r2SCAN run on Ca3AlP3 [#14] finished: band gap pressure coefficient = -49.4 meV/GPa, computed ∂Eg/∂(ln V) = 2.68 eV, computed volume deformation potential of the minimum direct band gap = 2.68 eV, bulk modulus (K) = 54.2 GPa
r2SCAN run on Ag2HPO4 [#151] finished: band gap pressure coefficient = 19.9 meV/GPa, computed ∂Eg/∂(ln V) = -1.52 eV, computed volume deformation potential of the minimum direct band gap = -1.17 eV, bulk modulus (K) = 76.3 GPa
r2SCAN run on KLi3GeO4 [#2] finished: band gap pressure coefficient = 64.3 meV/GPa, computed ∂Eg/∂(ln V) = -4.35 eV, computed volume deformation potential of the minimum direct band gap = -4.34 eV, bulk modulus (K) = 67.7 GPa
r2SCAN run on CrRuIrGa [F-43m] finished: band gap pressure coefficient = 1.9 meV/GPa, computed ∂Eg/∂(ln V) = -0.47 eV, computed volume deformation potential of the minimum direct band gap = -0.46 eV, normalized volume derivative of the magnetic moment, (V/M)(dM/dV) = 0.97, bulk modulus (K) = 250 GPa
r2SCAN run on LaF3 [#194] finished: band gap pressure coefficient = 42.5 meV/GPa, computed ∂Eg/∂(ln V) = -5.18 eV, computed volume deformation potential of the minimum direct band gap = -5.17 eV, bulk modulus (K) = 122 GPa [measured: LaF3 (P-3c1): bulk modulus = 100 GPa]
r2SCAN+rVV10 run on C20H24N2O6S2 [#2] finished: band gap pressure coefficient = -159 meV/GPa, computed ∂Eg/∂(ln V) = 2.11 eV, computed volume deformation potential of the minimum direct band gap = 2.11 eV, bulk modulus (K) = 13.3 GPa
r2SCAN+rVV10 run on C8H18BrLiN2O4 [Fdd2] finished: band gap pressure coefficient = 59.4 meV/GPa, computed ∂Eg/∂(ln V) = -0.85 eV, computed volume deformation potential of the minimum direct band gap = -0.79 eV, bulk modulus (K) = 14.3 GPa
r2SCAN+U run on Ca2MnF6 [#136] finished: band gap pressure coefficient = -27.0 meV/GPa, computed ∂Eg/∂(ln V) = 2.10 eV, normalized volume derivative of the magnetic moment, (V/M)(dM/dV) = 0.00, bulk modulus (K) = 77.7 GPa
r2SCAN run on Cu3Zn(OH)6Cl2 [#166] finished: band gap pressure coefficient = 8.1 meV/GPa, computed ∂Eg/∂(ln V) = -0.60 eV, computed volume deformation potential of the minimum direct band gap = -0.60 eV, normalized volume derivative of the magnetic moment, (V/M)(dM/dV) = -0.01, bulk modulus (K) = 73.7 GPa
r2SCAN+U run on AlTi2O4 [#82] finished: band gap pressure coefficient = -5.3 meV/GPa, computed ∂Eg/∂(ln V) = 1.05 eV, computed volume deformation potential of the minimum direct band gap = 0.88 eV, normalized volume derivative of the magnetic moment, (V/M)(dM/dV) = 0.51, bulk modulus (K) = 200 GPa
r2SCAN run on K4Mo2O6S2·3H2O [C2/c] finished: band gap pressure coefficient = -6.9 meV/GPa, computed ∂Eg/∂(ln V) = 0.16 eV, computed volume deformation potential of the minimum direct band gap = -0.14 eV, bulk modulus (K) = 23.2 GPa
r2SCAN+U run on Ca2NiIrO6 [#14] finished: band gap pressure coefficient = -3.3 meV/GPa, computed ∂Eg/∂(ln V) = 0.52 eV, computed volume deformation potential of the minimum direct band gap = 0.52 eV, normalized volume derivative of the magnetic moment, (V/M)(dM/dV) = 0.27, bulk modulus (K) = 156 GPa
r2SCAN run on chalcopyrite BeSiAs2 [#122] finished: band gap pressure coefficient = -20.1 meV/GPa, computed ∂Eg/∂(ln V) = 1.69 eV, computed volume deformation potential of the minimum direct band gap = 2.00 eV, bulk modulus (K) = 83.9 GPa
r2SCAN run on KNaCuP2O7 [#14] finished: band gap pressure coefficient = 16.1 meV/GPa, computed ∂Eg/∂(ln V) = -0.60 eV, computed volume deformation potential of the minimum direct band gap = -0.67 eV, normalized volume derivative of the magnetic moment, (V/M)(dM/dV) = 0.03, bulk modulus (K) = 37.2 GPa
r2SCAN run on LaMg3P3 [#148] finished: band gap pressure coefficient = -13.8 meV/GPa, computed ∂Eg/∂(ln V) = 0.86 eV, computed volume deformation potential of the minimum direct band gap = 0.23 eV, bulk modulus (K) = 62.4 GPa
r2SCAN+U run on CrTa3(PO4)6 [R3] finished: band gap pressure coefficient = -5.9 meV/GPa, computed ∂Eg/∂(ln V) = 0.40 eV, computed volume deformation potential of the minimum direct band gap = 0.48 eV, normalized volume derivative of the magnetic moment, (V/M)(dM/dV) = -0.05, bulk modulus (K) = 68.1 GPa
r2SCAN+U run on Ca3FeAlSi3O12 [#206] finished: band gap pressure coefficient = 11.2 meV/GPa, computed ∂Eg/∂(ln V) = -1.82 eV, computed volume deformation potential of the minimum direct band gap = -1.82 eV, normalized volume derivative of the magnetic moment, (V/M)(dM/dV) = 0.00, bulk modulus (K) = 163 GPa
r2SCAN run on AgZn2AlS4 [#121] finished: band gap pressure coefficient = 55.5 meV/GPa, computed ∂Eg/∂(ln V) = -4.19 eV, computed volume deformation potential of the minimum direct band gap = -4.19 eV, bulk modulus (K) = 75.5 GPa
r2SCAN run on Sr2PtZrO6 [#225] finished: band gap pressure coefficient = 26.8 meV/GPa, computed ∂Eg/∂(ln V) = -4.84 eV, computed volume deformation potential of the minimum direct band gap = -4.85 eV, bulk modulus (K) = 181 GPa
r2SCAN+U run on Ni5Te2O12 [#5] finished: band gap pressure coefficient = 17.0 meV/GPa, computed ∂Eg/∂(ln V) = -1.93 eV, computed volume deformation potential of the minimum direct band gap = -1.72 eV, normalized volume derivative of the magnetic moment, (V/M)(dM/dV) = 0.11, bulk modulus (K) = 114 GPa
r2SCAN+U run on Fe2TiO5 [C2/c] finished: band gap pressure coefficient = -0.8 meV/GPa, computed ∂Eg/∂(ln V) = 0.17 eV, computed volume deformation potential of the minimum direct band gap = 0.07 eV, normalized volume derivative of the magnetic moment, (V/M)(dM/dV) = 0.12, bulk modulus (K) = 204 GPa
r2SCAN+rVV10 run on Cu6TaNbTe8 [P-4m2] finished: band gap pressure coefficient = -32.8 meV/GPa, computed ∂Eg/∂(ln V) = 1.25 eV, bulk modulus (K) = 38.3 GPa
r2SCAN+rVV10 run on wurtzite CdS [P63mc] finished: band gap pressure coefficient = 38.0 meV/GPa, computed ∂Eg/∂(ln V) = -2.39 eV, computed volume deformation potential of the minimum direct band gap = -2.39 eV, bulk modulus (K) = 63.0 GPa [measured: pressure slope of the gap = 45 meV/GPa (wurtzite, direct gap), bulk modulus = 59 GPa (hexagonal, polycrystal, 293 K)]
r2SCAN+U run on Sc2VO5 [#33] finished: band gap pressure coefficient = -11.4 meV/GPa, computed ∂Eg/∂(ln V) = 2.05 eV, computed volume deformation potential of the minimum direct band gap = 0.88 eV, normalized volume derivative of the magnetic moment, (V/M)(dM/dV) = 0.38, bulk modulus (K) = 181 GPa